Simulation summary

According to r²SCAN+rVV10, orthorhombic K2SiAs2 (Ibam, No. 72) has a bulk modulus of 26 GPa.